Calculated properties

At the DFT-LDA level, trigonal Sn₄S₂Se₅Te (P3m1, no. 156) shows a DOS within ~0.4 eV of E_F of 0.198 states/eV per atom. At the DFT-LDA level, monoclinic barium bismuth oxide (C2/m, no. 12) shows a theoretical band gap E_g of 0.29 eV. According to r2SCANh, trigonal GaScN₂ (P3̄m1, no. 164) has a theoretical band gap E_g of 3.04 eV. At the HSEsol level, tetragonal La₂Sc₂In₂O (I4/mmm, no. 139) (remark: doubtful: the average over energy may be far from the value at the Fermi level itself, and can even change the other way) shows a DOS within ~0.2 eV of E_F of 0.239 states/eV per atom. According to BEEF-vdW, AuBe5-type UNi₅ (remark: without LO-TO splitting) has an ω_max(Γ) of 385 cm-1. According to r2SCAN meta-GGA, Cu6SnO8 (Fm-3m) has a R at 589 nm of 19.01 %, a n(589 nm) of 2.393, an absorption index k at 589 nm of 0.555, a n(193 nm) of 1.423 and an absorption index k at 193 nm of 1.171. At the HSE06 hybrid DFT level, rhombohedral CsZnCdBO₃Cl₂ (R3, no. 146) (pressure: 1 GPa) shows a change in cell volume of -3.672 %. According to PET-OMat-S (machine-learned potential), Ca6SnSiO2 (Fm-3m) has a V/N of 22.0 Å³/atom. According to HSE06 hybrid DFT, Cu2In2Te3S (C2) has a minimum distance from In to its nearest neighbors of 2.534 Å and a first-shell In bond distance (max.) of 2.816 Å. According to HSE06 hybrid DFT, orthorhombic SrPbHf₂O₆ (Imm2, no. 44) ((100) in-plane biaxial strain of +0.75%) has a theoretical E_g (direct) of 4.955 eV, a median of the optical transition energies of 8.878 eV, a total energy per atom referenced to zero strain of 1.435 meV atom⁻¹ and a half-trace of the in-plane stress tensor (compression negative) of 2.477 GPa. At the HSE06 hybrid DFT level, cubic tellurium (Pm3̄m, no. 221) shows a theoretical band gap E_g of 0.00 eV. Experiment gives Te (trigonal) a band gap of 0.33 eV (300 K, direct). According to GFN1-xTB (tight binding), 4H hexagonal metallic silver (ε_[112̄0] = +1%, uniaxial) has a total energy per atom referenced to zero strain of 0.558 meV atom⁻¹ and a σ (uniaxial, tension positive) of 0.789 GPa. According to r2SCAN+D3(BJ), trigonal antimony tritelluride (P3̄m1, no. 164) (ε_[11̄00] = +3%, uniaxial) has a total energy per atom referenced to zero strain of 5.155 meV atom⁻¹ and a σ (uniaxial, tension positive) of 1.673 GPa. According to DFT-LDA, hexagonal ZnAl₂GeO₆ (P6̄m2, no. 187) has a V/N of 10.0 Å³/atom. According to MS-PBEl, Li2GeS3 (Imm2) has a V/N of 20.7 Å³/atom. At the GGA-PBEsol level, chalcopyrite cadmium silicon diarsenide shows a hole conductivity effective mass (directional harmonic mean) of 0.103 m_e. At the r2SCAN+SOC level, tetragonal Ba₄Mg₃Zn (P4/mmm, no. 123) shows a formation enthalpy of -0.08 eV atom⁻¹. At the rVV10 level, triclinic C₂H₇N₃O₂ (P1̄, no. 2) shows a lowest optical phonon frequency at Γ (imaginary shown as negative) of 68.56 cm-1. According to SevenNet-l3i5 (machine-learned potential), monoclinic Cu₃AuPd₆ (C2, no. 5) has a modulus of rigidity (Hill average) of 39.78 GPa, an E_Hill of 109.8 GPa, a Poisson's ratio ν_H in the Hill approximation of 0.380, a longitudinal wave velocity of the polycrystalline aggregate of 4.216 km/s, a speed of sound (shear waves, polycrystal) of 1.857 km/s and a θ_D from the mean sound velocity of 254.3 K. At the r2SCAN meta-GGA level, orthorhombic Ag₃CuRu₂ (Amm2, no. 38) ((001) in-plane biaxial strain of -1.5%) shows a theoretical band gap E_g of 0.00 eV. According to PET-OMat-S (machine-learned potential), tetragonal PdNiSi (P4/nmm, no. 129) has an incompressibility of 184 GPa. At the GGA-PBEsol level, monoclinic LaPtAl (C2/m, no. 12) (with the lattice vectors of LaNiAl) shows an incompressibility of 118 GPa. At the GLLB-SC level, Ruddlesden-Popper distrontium titanate (I4/mmm, no. 139) (under uniaxial strain of +4.5% in the [110] direction, other dimensions fixed) (remark: doubtful) shows a hole conductivity effective mass (directional harmonic mean) of 2.240 m_e. At the HSE06+D3(BJ) level, CaSn3Zn2O6 (Cmm2) shows a theoretical band gap E_g of 1.19 eV.